Within DD-RSH-CAM, zinc-blende GeC (F-43m) is found to have a calculated bandgap of 2.48 eV.
Within DFT-LDA, Sn2CdGeSeSTe2 (Pm) (1/1 SL) is found to have an average DOS within approximately ±0.4 eV of the Fermi level of 0.189 states/eV per atom.